{"formula": "Ta5Nb", "sg": "Cmmm", "xc": "r²SCAN", "unscreened Drude plasma energy [eV]": 8.18, "minimum unscreened plasma energy over polarizations [eV]": 7.75, "lowest plasmon frequency [eV]": 21.73, "localised surface plasmon Q factor (−ε_1/ε_2) for 633 nm light": 0.55, "solar-weighted absorptance of an optically thick sample [%]": 32, "visible light transmittance of a 10 nm film [%]": 43}
{"formula": "Pt6Zn8Al", "sg": "R-3", "xc": "r²SCAN", "unscreened Drude plasma energy [eV]": 5.85, "minimum unscreened plasma energy over polarizations [eV]": 5.72, "lowest plasmon frequency [eV]": 13.56, "localised surface plasmon Q factor (−ε_1/ε_2) for 633 nm light": 0.95, "solar-weighted absorptance of an optically thick sample [%]": 28, "visible light transmittance of a 10 nm film [%]": 35}
{"formula": "La₂AuIn₂", "sg": "No. 12", "xc": "r²SCAN", "unscreened Drude plasma energy [eV]": 2.38, "minimum unscreened plasma energy over polarizations [eV]": 1.69, "lowest plasmon frequency [eV]": 11.63, "localised surface plasmon Q factor (−ε_1/ε_2) for 633 nm light": 0.01, "solar-weighted absorptance of an optically thick sample [%]": 47, "visible light transmittance of a 10 nm film [%]": 27}
{"formula": "LaSc2Pd4Al", "sg": "R-3m", "xc": "r²SCAN", "unscreened Drude plasma energy [eV]": 2.86, "lowest plasmon frequency [eV]": 12.08, "localised surface plasmon Q factor (−ε_1/ε_2) for 633 nm light": 0.82, "solar-weighted absorptance of an optically thick sample [%]": 39, "visible light transmittance of a 10 nm film [%]": 40, "width of the hyperbolic region [eV]": 0.00}
{"formula": "Sc₃RuZn₈", "sg": "No. 160", "xc": "r²SCAN", "unscreened Drude plasma energy [eV]": 2.54, "minimum unscreened plasma energy over polarizations [eV]": 2.06, "lowest plasmon frequency [eV]": 13.80, "localised surface plasmon Q factor (−ε_1/ε_2) for 633 nm light": 0.00, "solar-weighted absorptance of an optically thick sample [%]": 43, "visible light transmittance of a 10 nm film [%]": 24}
{"formula": "YPdSi₃", "sg": "No. 10", "xc": "r²SCAN", "unscreened Drude plasma energy [eV]": 3.93, "minimum unscreened plasma energy over polarizations [eV]": 2.48, "lowest plasmon frequency [eV]": 17.11, "solar-weighted absorptance of an optically thick sample [%]": 46, "visible light transmittance of a 10 nm film [%]": 25, "width of the hyperbolic region [eV]": 0.00}
{"formula": "Sc₃PtCu₂In₃", "sg": "No. 189", "xc": "r²SCAN", "unscreened Drude plasma energy [eV]": 3.48, "minimum unscreened plasma energy over polarizations [eV]": 2.40, "lowest plasmon frequency [eV]": 11.63, "localised surface plasmon Q factor (−ε_1/ε_2) for 633 nm light": 0.13, "solar-weighted absorptance of an optically thick sample [%]": 44, "visible light transmittance of a 10 nm film [%]": 27}
{"formula": "LiRhIn₂", "sg": "No. 225", "xc": "r²SCAN", "unscreened Drude plasma energy [eV]": 7.14, "lowest plasmon frequency [eV]": 11.94, "localised surface plasmon Q factor (−ε_1/ε_2) for 633 nm light": 0.05, "solar-weighted absorptance of an optically thick sample [%]": 34, "visible light transmittance of a 10 nm film [%]": 40, "average interband ε₂ between 800 and 2500 nm": 9.2}
{"formula": "Pd6Pt5Sn", "sg": "Cmmm", "xc": "r²SCAN", "unscreened Drude plasma energy [eV]": 5.01, "minimum unscreened plasma energy over polarizations [eV]": 4.42, "localised surface plasmon Q factor (−ε_1/ε_2) for 633 nm light": 0.77, "solar-weighted absorptance of an optically thick sample [%]": 26, "visible light transmittance of a 10 nm film [%]": 22, "width of the hyperbolic region [eV]": 0.00}
{"formula": "Mg8CuZn2", "sg": "C2/m", "xc": "r²SCAN", "unscreened Drude plasma energy [eV]": 6.44, "minimum unscreened plasma energy over polarizations [eV]": 6.22, "lowest plasmon frequency [eV]": 11.39, "localised surface plasmon Q factor (−ε_1/ε_2) for 633 nm light": 1.4, "solar-weighted absorptance of an optically thick sample [%]": 18, "visible light transmittance of a 10 nm film [%]": 17}
{"formula": "Y4Ni3Ga16", "sg": "P4/mmm", "xc": "r²SCAN", "unscreened Drude plasma energy [eV]": 3.62, "minimum unscreened plasma energy over polarizations [eV]": 2.32, "lowest plasmon frequency [eV]": 14.65, "solar-weighted absorptance of an optically thick sample [%]": 36, "visible light transmittance of a 10 nm film [%]": 13, "width of the hyperbolic region [eV]": 0.00}
{"formula": "Pd2Ag5Al", "sg": "Pbam", "xc": "r²SCAN", "unscreened Drude plasma energy [eV]": 5.33, "minimum unscreened plasma energy over polarizations [eV]": 4.72, "localised surface plasmon Q factor (−ε_1/ε_2) for 633 nm light": 1.7, "solar-weighted absorptance of an optically thick sample [%]": 25, "visible light transmittance of a 10 nm film [%]": 45, "width of the hyperbolic region [eV]": 0.00}
{"formula": "V₄Ru₅Ir", "sg": "No. 12", "xc": "r²SCAN", "unscreened Drude plasma energy [eV]": 3.29, "minimum unscreened plasma energy over polarizations [eV]": 2.33, "lowest plasmon frequency [eV]": 10.82, "solar-weighted absorptance of an optically thick sample [%]": 34, "visible light transmittance of a 10 nm film [%]": 7, "width of the hyperbolic region [eV]": 0.00}
{"formula": "Sc₂Cu₄Be₃", "sg": "No. 69", "xc": "r²SCAN", "unscreened Drude plasma energy [eV]": 4.67, "minimum unscreened plasma energy over polarizations [eV]": 4.49, "lowest plasmon frequency [eV]": 15.30, "localised surface plasmon Q factor (−ε_1/ε_2) for 633 nm light": 0.55, "solar-weighted absorptance of an optically thick sample [%]": 39, "visible light transmittance of a 10 nm film [%]": 36}
{"formula": "CaPdGa₁₁", "sg": "No. 12", "xc": "r²SCAN", "unscreened Drude plasma energy [eV]": 5.91, "minimum unscreened plasma energy over polarizations [eV]": 5.33, "lowest plasmon frequency [eV]": 13.49, "localised surface plasmon Q factor (−ε_1/ε_2) for 633 nm light": 0.89, "solar-weighted absorptance of an optically thick sample [%]": 20, "visible light transmittance of a 10 nm film [%]": 11}
{"formula": "PdAg₄Zn₁₅", "sg": "No. 123", "xc": "r²SCAN", "unscreened Drude plasma energy [eV]": 8.33, "minimum unscreened plasma energy over polarizations [eV]": 8.06, "lowest plasmon frequency [eV]": 11.53, "localised surface plasmon Q factor (−ε_1/ε_2) for 633 nm light": 1.2, "solar-weighted absorptance of an optically thick sample [%]": 19, "visible light transmittance of a 10 nm film [%]": 20}